We ran a dielectric-dependent hybrid+SOC on the junction between calcium hafnate and Ba0.5Sr0.5TiO3 (substrate: SrTiO3(001)) and found that its valence band offset (CaHfO3 relative to Ba0.5Sr0.5TiO3) is -0.659 eV, its calculated band gap Eg of CaHfO3 is 6.712 eV and its calculated band gap Eg of Ba0.5Sr0.5TiO3 is 3.300 eV.
When SrHf0.5Ti0.5O3/LaScO3 on NdScO3(001) is calculated with a dielectric-dependent hybrid+SOC, the valence band offset (SrHf0.5Ti0.5O3 relative to LaScO3) is -0.093 eV, the calculated band gap Eg of SrHf0.5Ti0.5O3 is 4.666 eV and the calculated band gap Eg of LaScO3 is 6.184 eV.
When the junction between strontium titanate and LaGa0.75Y0.25O3 (substrate: LaGa0.75Y0.25O3(001)) is calculated with a dielectric-dependent hybrid+SOC, the valence band offset (SrTiO3 relative to LaGa0.75Y0.25O3) is 0.376 eV, the calculated band gap Eg of SrTiO3 is 3.379 eV and the calculated band gap Eg of LaGa0.75Y0.25O3 is 6.266 eV.
We ran a dielectric-dependent hybrid+SOC on the junction between SrZr0.5Sn0.5O3 and YSc0.5In0.5O3 (substrate: SrZr0.5Sn0.5O3(001)) and found that its valence band offset (SrZr0.5Sn0.5O3 relative to YSc0.5In0.5O3) is -0.671 eV, its calculated band gap Eg of SrZr0.5Sn0.5O3 is 6.703 eV and its calculated band gap Eg of YSc0.5In0.5O3 is 6.096 eV.
We ran a dielectric-dependent hybrid+SOC on the junction between strontium titanate and sodium niobate (substrate: KTaO3(001)) and found that its valence band offset (SrTiO3 relative to NaNbO3) is 0.118 eV, its calculated band gap Eg of SrTiO3 is 3.371 eV and its calculated band gap Eg of NaNbO3 is 3.147 eV.
We ran a dielectric-dependent hybrid+SOC on the junction between potassium niobate and Sr0.5Pb0.5TiO3 (substrate: PrScO3(001)) and found that its valence band offset (KNbO3 relative to Sr0.5Pb0.5TiO3) is -0.732 eV, its calculated band gap Eg of KNbO3 is 2.821 eV and its calculated band gap Eg of Sr0.5Pb0.5TiO3 is 2.640 eV.
We ran a dielectric-dependent hybrid+SOC on the junction between YGa0.75Sc0.25O3 and YSc0.75Lu0.25O3 (substrate: SrTiO3(001)) and found that its valence band offset (YGa0.75Sc0.25O3 relative to YSc0.75Lu0.25O3) is -0.484 eV, its calculated band gap Eg of YGa0.75Sc0.25O3 is 6.517 eV and its calculated band gap Eg of YSc0.75Lu0.25O3 is 6.567 eV.
We ran a dielectric-dependent hybrid+SOC on the junction between Ba0.5Sr0.5TiO3 and YGaO3 (substrate: SrTiO3(001)) and found that its valence band offset (Ba0.5Sr0.5TiO3 relative to YGaO3) is 0.467 eV, its calculated band gap Eg of Ba0.5Sr0.5TiO3 is 3.300 eV and its calculated band gap Eg of YGaO3 is 5.972 eV.
We ran a dielectric-dependent hybrid+SOC on Ba0.5Ca0.5Hf0.25Ti0.75O3/CaSnO3 on LSAT(001) and found that its valence band offset (Ba0.5Ca0.5Hf0.25Ti0.75O3 relative to CaSnO3) is 0.839 eV, its calculated band gap Eg of Ba0.5Ca0.5Hf0.25Ti0.75O3 is 3.599 eV and its calculated band gap Eg of CaSnO3 is 5.334 eV.
When the junction between InPSb (Sb fraction 0.25) and CdSSe (Se fraction 0.375) (substrate: CdS0.3125Se0.6875(110)) is calculated with HSE06+SOC, the valence band offset (InP0.75Sb0.25 relative to CdS0.625Se0.375) is 1.089 eV, the calculated band gap Eg of InP0.75Sb0.25 is 0.701 eV and the calculated band gap Eg of CdS0.625Se0.375 is 1.667 eV.
We ran a dielectric-dependent hybrid+SOC on the junction between La0.5Y0.5ScO3 and potassium tantalate (substrate: La0.5Y0.5ScO3(001)) and found that its valence band offset (La0.5Y0.5ScO3 relative to KTaO3) is 0.013 eV, its calculated band gap Eg of La0.5Y0.5ScO3 is 6.313 eV and its calculated band gap Eg of KTaO3 is 3.753 eV.
We ran a dielectric-dependent hybrid+SOC on the junction between BaZr0.5Ti0.5O3 and BaSn0.25Ge0.75O3 (substrate: BaHf0.5Ti0.5O3(001)) and found that its valence band offset (BaZr0.5Ti0.5O3 relative to BaSn0.25Ge0.75O3) is -0.278 eV, its calculated band gap Eg of BaZr0.5Ti0.5O3 is 4.094 eV and its calculated band gap Eg of BaSn0.25Ge0.75O3 is 1.781 eV.
When the junction between sodium tantalate and BiAlO3 (substrate: BiAlO3(001)) is calculated with a dielectric-dependent hybrid+SOC, the valence band offset (NaTaO3 relative to BiAlO3) is -1.109 eV, the calculated band gap Eg of NaTaO3 is 4.472 eV and the calculated band gap Eg of BiAlO3 is 2.973 eV.
When the junction between AlGaN (Al fraction 0.8125) and AlGaN (Al fraction 0.3125) (substrate: AlN(0001)) is calculated with HSE06+SOC (remark: this method failed a lab check: barrier for holes), the valence band offset (Al0.8125Ga0.1875N relative to Al0.3125Ga0.6875N) is -0.524 eV.
When GaN/Al0.125Ga0.875N on ZnO(0001) is calculated with HSE06+SOC (remark: this method failed a lab check: barrier for holes), the valence band offset (GaN relative to Al0.125Ga0.875N) is 0.065 eV.
When the junction between Ba0.5Sr0.5HfO3 and YLuO3 (substrate: Ba0.5Sr0.5HfO3(001)) is calculated with a dielectric-dependent hybrid+SOC, the valence band offset (Ba0.5Sr0.5HfO3 relative to YLuO3) is -0.695 eV, the calculated band gap Eg of Ba0.5Sr0.5HfO3 is 6.000 eV and the calculated band gap Eg of YLuO3 is 6.218 eV.
We ran a dielectric-dependent hybrid+SOC on β-In0.5Ga1.5O3/β-Al0.5In0.5GaO3 on β-In0.5Ga1.5O3(−201) (remark: this method failed a lab check: barrier for holes) and found that its valence band offset (β-In0.5Ga1.5O3 relative to β-Al0.5In0.5GaO3) is -0.095 eV.
We ran HSE06+SOC on InSb/Zn0.1875Mg0.8125Te on InSb(110) and found that its valence band offset (InSb relative to Zn0.1875Mg0.8125Te) is 1.284 eV, its calculated band gap Eg of InSb is 0.077 eV and its calculated band gap Eg of Zn0.1875Mg0.8125Te is 2.496 eV.
When the junction between AlGaN (Al fraction 0.1875) and AlGaN (Al fraction 0.5625) (substrate: GaN(0001)) is calculated with HSE06+SOC (remark: this method failed a lab check: barrier for holes), the valence band offset (Al0.1875Ga0.8125N relative to Al0.5625Ga0.4375N) is 0.197 eV.
We ran a dielectric-dependent hybrid+SOC on β-AlIn0.5Ga0.5O3/β-Al0.5Ga1.5O3 on β-Ga2O3(−201) (remark: this method failed a lab check: barrier for holes) and found that its valence band offset (β-AlIn0.5Ga0.5O3 relative to β-Al0.5Ga1.5O3) is 0.237 eV.
We ran a dielectric-dependent hybrid+SOC on the junction between La0.5Y0.5ScO3 and K0.5Ag0.5SbO3 (substrate: La0.5Y0.5ScO3(001)) and found that its valence band offset (La0.5Y0.5ScO3 relative to K0.5Ag0.5SbO3) is -0.673 eV, its calculated band gap Eg of La0.5Y0.5ScO3 is 6.313 eV and its calculated band gap Eg of K0.5Ag0.5SbO3 is 1.005 eV.
When Al0.125Ga0.875As/Ge on GaAs(110) is calculated with HSE06+SOC, the valence band offset (Al0.125Ga0.875As relative to Ge) is -0.674 eV, the calculated band gap Eg of Al0.125Ga0.875As is 1.441 eV and the calculated band gap Eg of Ge is 0.711 eV.
We ran a dielectric-dependent hybrid+SOC on the junction between lanthanum scandate and PbHf0.5Ti0.5O3 (substrate: PbHf0.5Ti0.5O3(001)) and found that its valence band offset (LaScO3 relative to PbHf0.5Ti0.5O3) is -0.939 eV, its calculated band gap Eg of LaScO3 is 6.181 eV and its calculated band gap Eg of PbHf0.5Ti0.5O3 is 3.279 eV.
When the junction between HgCdS (Hg fraction 0.4375) and indium phosphide (substrate: MgS0.1875Se0.8125(110)) is calculated with HSE06+SOC, the valence band offset (Hg0.4375Cd0.5625S relative to InP) is -0.457 eV, the calculated band gap Eg of Hg0.4375Cd0.5625S is 1.270 eV and the calculated band gap Eg of InP is 1.390 eV.
We ran a dielectric-dependent hybrid+SOC on the junction between Sr0.5Pb0.5TiO3 and KNb0.25Sb0.75O3 (substrate: PbTiO3(001)) and found that its valence band offset (Sr0.5Pb0.5TiO3 relative to KNb0.25Sb0.75O3) is 1.757 eV, its calculated band gap Eg of Sr0.5Pb0.5TiO3 is 2.577 eV and its calculated band gap Eg of KNb0.25Sb0.75O3 is 3.473 eV.
When the junction between Zn0.4375Mg0.5625S0.875Se0.125 and germanium (substrate: Ge(110)) is calculated with HSE06+SOC, the valence band offset (Zn0.4375Mg0.5625S0.875Se0.125 relative to Ge) is -2.601 eV, the calculated band gap Eg of Zn0.4375Mg0.5625S0.875Se0.125 is 3.534 eV and the calculated band gap Eg of Ge is 0.716 eV.
We ran a dielectric-dependent hybrid+SOC on the junction between La0.5Bi0.5Al0.5Lu0.5O3 and barium titanate (substrate: BaTiO3(001)) and found that its valence band offset (La0.5Bi0.5Al0.5Lu0.5O3 relative to BaTiO3) is 0.681 eV, its calculated band gap Eg of La0.5Bi0.5Al0.5Lu0.5O3 is 3.693 eV and its calculated band gap Eg of BaTiO3 is 3.187 eV.
When the junction between lanthanum gallate and SrHf0.25Ge0.75O3 (substrate: LaAlO3(001)) is calculated with a dielectric-dependent hybrid+SOC, the valence band offset (LaGaO3 relative to SrHf0.25Ge0.75O3) is 0.337 eV, the calculated band gap Eg of LaGaO3 is 5.348 eV and the calculated band gap Eg of SrHf0.25Ge0.75O3 is 4.978 eV.
We ran HSE06+SOC on Ge/Al0.25Ga0.75As0.0625P0.625Sb0.3125 on GaAs(110) and found that its valence band offset (Ge relative to Al0.25Ga0.75As0.0625P0.625Sb0.3125) is 0.624 eV, its calculated band gap Eg of Ge is 0.711 eV and its calculated band gap Eg of Al0.25Ga0.75As0.0625P0.625Sb0.3125 is 1.541 eV.
We ran HSE06+SOC on the junction between AlPSb (Sb fraction 0.875) and ZnMgTe (Zn fraction 0.875) (substrate: InAs(110)) and found that its valence band offset (AlP0.125Sb0.875 relative to Zn0.875Mg0.125Te) is 0.433 eV, its calculated band gap Eg of AlP0.125Sb0.875 is 1.444 eV and its calculated band gap Eg of Zn0.875Mg0.125Te is 2.029 eV.
We ran a dielectric-dependent hybrid+SOC on the junction between β-AlGaO3 and β-Ga2O3 (substrate: β-Ga2O3(−201)) (remark: this method failed a lab check: barrier for holes) and found that its valence band offset (β-AlGaO3 relative to β-Ga2O3) is -0.154 eV.
We ran a dielectric-dependent hybrid+SOC on BaTiO3/PbTiO3 on BaTiO3(001) and found that its valence band offset (BaTiO3 relative to PbTiO3) is -0.905 eV, its calculated band gap Eg of BaTiO3 is 3.187 eV and its calculated band gap Eg of PbTiO3 is 2.360 eV.